Calculated properties

La3Mg4Y (P4/mmm, no. 123)
functional: HSEsol
calculated band gap: 0.00 eV